Within PBEsol+DMFT, tetragonal intermetallic IrCo2Ni [P4/mmm] is found to have a largest long-lived d-shell local moment in the paramagnetic state of 0.884 μ_B and a largest instantaneous d-shell moment m_inst of 1.671 μ_B. the cubic Ni6BSn2(111) surface [Fm-3m] (8.7-Å-thick slab) was studied in PBEsol+DMFT, where its largest long-lived d-shell local moment in the paramagnetic state equals 0.080 μ_B, its largest instantaneous d-shell moment m_inst equals 1.005 μ_B and its ratio of the quasiparticle effective mass to the band mass equals 1.391. Within PBEsol+DMFT, the monoclinic strontium vanadium nitride Sr2VN3(001) surface [C2/c] (6.1-Å-thick slab) is found to have a largest long-lived d-shell local moment in the paramagnetic state of 0.052 μ_B and a largest instantaneous d-shell moment m_inst of 1.606 μ_B. Within PBEsol+DMFT, monoclinic intermetallic Mg2Zr6Co5Ru3 [Pm] is found to have a largest long-lived d-shell local moment in the paramagnetic state of 0.465 μ_B, a largest instantaneous d-shell moment m_inst of 1.492 μ_B and a ratio of the quasiparticle effective mass to the band mass of 1.575. monoclinic intermetallic VPd6Cu2 [C2/m] was studied in PBEsol+DMFT, where its largest long-lived d-shell local moment in the paramagnetic state equals 1.111 μ_B, its largest instantaneous d-shell moment m_inst equals 2.149 μ_B and its ratio of the quasiparticle effective mass to the band mass equals 1.547. Ni substituting for Co (site 4 of 4) in IrCo2 [P-3m1] (12.5% Ni) was studied in PBEsol+DMFT (remark: not the ground state), where its largest long-lived d-shell local moment in the paramagnetic state equals 0.974 μ_B and its largest instantaneous d-shell moment m_inst equals 1.680 μ_B. The Mo_Zr defect (next to 3 C and 3 N) in trigonal Zr2TiCN2 [P3m1] (12.5% Mo substitution) was studied in PBEsol+DMFT, where its largest long-lived d-shell local moment in the paramagnetic state equals 0.093 μ_B and its largest instantaneous d-shell moment m_inst equals 1.726 μ_B. Within PBEsol+DMFT, V3CrPt4 [I4/mmm] is found to have a largest long-lived d-shell local moment in the paramagnetic state of 1.152 μ_B, a largest instantaneous d-shell moment m_inst of 2.388 μ_B and a ratio of the quasiparticle effective mass to the band mass of 1.745. Within PBEsol+DMFT, a slab model of the (111) surface of intermetallic Sr2Rh (thickness ~8 Å, La replacing the outermost Sr atoms) is found to have a largest long-lived d-shell local moment in the paramagnetic state of 0.000 μ_B, a largest instantaneous d-shell moment m_inst of 1.073 μ_B and a ratio of the quasiparticle effective mass to the band mass of 1.018. Within PBEsol+DMFT, Be substituting for Co in delafossite PdCoO2 [R-3m] (1 in 7) is found to have a largest long-lived d-shell local moment in the paramagnetic state of 0.166 μ_B and a largest instantaneous d-shell moment m_inst of 1.106 μ_B. The neutral V_Cr defect in rhombohedral chromium selenide Cr3Se8 [R-3] (periodic cell with 33 atoms) was studied in PBEsol+DMFT, where its largest long-lived d-shell local moment in the paramagnetic state equals 3.205 μ_B and its largest instantaneous d-shell moment m_inst equals 3.431 μ_B. The neutral Co_Mn defect (next to 4 Mn and 4 Sb) in inverse Heusler Mn2CoSb (periodic cell with 32 atoms) was studied in PBEsol+DMFT, where its largest long-lived d-shell local moment in the paramagnetic state equals 3.365 μ_B and its largest instantaneous d-shell moment m_inst equals 3.543 μ_B. rhombohedral intermetallic Hf2ZrFe9 [R-3m] was studied in PBEsol+DMFT, where its largest long-lived d-shell local moment in the paramagnetic state equals 1.068 μ_B and its largest instantaneous d-shell moment m_inst equals 2.036 μ_B. Within PBEsol+DMFT, orthorhombic chromium pentafluoride [Pbcm] is found to have a largest long-lived d-shell local moment in the paramagnetic state of 1.012 μ_B and a largest instantaneous d-shell moment m_inst of 1.684 μ_B. Within PBEsol+DMFT, the Si_Al defect in cubic intermetallic Nb6PtAl [Pm-3] (1 out of 4) is found to have a largest long-lived d-shell local moment in the paramagnetic state of 0.187 μ_B and a largest instantaneous d-shell moment m_inst of 1.744 μ_B. the tetragonal yttrium manganese boride YMn2B2(100) surface [I4/mmm] (3.4-Å-thick slab) was studied in PBEsol+DMFT, where its largest long-lived d-shell local moment in the paramagnetic state equals 2.880 μ_B and its largest instantaneous d-shell moment m_inst equals 3.225 μ_B. Within PBEsol+DMFT, the Ga_W defect (site 1 of 3) in trigonal W3VS7Te [P3m1] (1 out of 12) is found to have a largest long-lived d-shell local moment in the paramagnetic state of 0.741 μ_B and a largest instantaneous d-shell moment m_inst of 1.952 μ_B. Sn substituting for Mg in MgMoN2 [P63/mmc] (1 in 8) was studied in PBEsol+DMFT, where its largest long-lived d-shell local moment in the paramagnetic state equals 0.037 μ_B and its largest instantaneous d-shell moment m_inst equals 1.678 μ_B. Within PBEsol+DMFT, the monoclinic zirconium cobalt sulfide Zr2CoS4(010) surface [Cm] (5.4-Å-thick slab) is found to have a largest long-lived d-shell local moment in the paramagnetic state of 1.639 μ_B and a largest instantaneous d-shell moment m_inst of 1.870 μ_B. Within PBEsol+DMFT, cubic intermetallic ScNi4Cd [F-43m] is found to have a largest long-lived d-shell local moment in the paramagnetic state of 0.103 μ_B and a largest instantaneous d-shell moment m_inst of 0.990 μ_B. Within PBEsol+DMFT, IrRhCo2 [I-4m2] is found to have a largest long-lived d-shell local moment in the paramagnetic state of 0.674 μ_B and a largest instantaneous d-shell moment m_inst of 1.627 μ_B. Within PBEsol+DMFT, the Zr_Hf defect in tetragonal intermetallic Hf2TiNi [P4/mmm] (1 out of 16) is found to have a largest long-lived d-shell local moment in the paramagnetic state of 0.099 μ_B and a largest instantaneous d-shell moment m_inst of 1.640 μ_B. Within PBEsol+DMFT, the orthorhombic intermetallic Co4Ni(001) surface [Immm] (6.1-Å-thick slab) is found to have a largest long-lived d-shell local moment in the paramagnetic state of 1.295 μ_B, a largest instantaneous d-shell moment m_inst of 1.780 μ_B and a ratio of the quasiparticle effective mass to the band mass of 2.935. The neutral V_Sr defect in cubic strontium titanium tantalum oxide Sr2TiTaO6 [Fm-3m] (periodic cell with 30 atoms) was studied in PBEsol+DMFT, where its largest long-lived d-shell local moment in the paramagnetic state equals 0.034 μ_B and its largest instantaneous d-shell moment m_inst equals 1.136 μ_B. Within PBEsol+DMFT, the rock-salt chromium nitride(001) surface (4.1-Å-thick slab) (remark: not the ground state) is found to have a largest long-lived d-shell local moment in the paramagnetic state of 1.400 μ_B, a largest instantaneous d-shell moment m_inst of 2.271 μ_B and a ratio of the quasiparticle effective mass to the band mass of 3.370. the orthorhombic intermetallic Co2PtNi3(010) surface [Amm2] (3.9-Å-thick slab) was studied in PBEsol+DMFT, where its largest long-lived d-shell local moment in the paramagnetic state equals 1.858 μ_B and its largest instantaneous d-shell moment m_inst equals 1.970 μ_B. Within PBEsol+DMFT, the neutral V_Co defect in tetragonal intermetallic RuRh2Co [P4/mmm] (periodic cell with 32 atoms) is found to have a largest long-lived d-shell local moment in the paramagnetic state of 1.136 μ_B and a largest instantaneous d-shell moment m_inst of 1.781 μ_B. the monoclinic intermetallic Ir2Co(100) surface [C2/m] (9.3-Å-thick slab) was studied in PBEsol+DMFT, where its largest long-lived d-shell local moment in the paramagnetic state equals 0.783 μ_B, its largest instantaneous d-shell moment m_inst equals 1.649 μ_B and its ratio of the quasiparticle effective mass to the band mass equals 1.596. monoclinic FeTeSe [P2/m] was studied in PBEsol+DMFT, where its largest long-lived d-shell local moment in the paramagnetic state equals 0.208 μ_B and its largest instantaneous d-shell moment m_inst equals 1.620 μ_B. Within PBEsol+DMFT, CaTiF5 [C2/c] is found to have a largest long-lived d-shell local moment in the paramagnetic state of 0.988 μ_B and a largest instantaneous d-shell moment m_inst of 1.221 μ_B. Within PBEsol+DMFT, Re substituting for Co in Co [Fm-3m] (1 in 27) is found to have a largest long-lived d-shell local moment in the paramagnetic state of 0.648 μ_B and a largest instantaneous d-shell moment m_inst of 1.596 μ_B. The Fe_Ga defect in trigonal V8Ga2C3N3 [P-3m1] (25% Fe substitution) was studied in PBEsol+DMFT, where its largest long-lived d-shell local moment in the paramagnetic state equals 1.748 μ_B and its largest instantaneous d-shell moment m_inst equals 2.421 μ_B.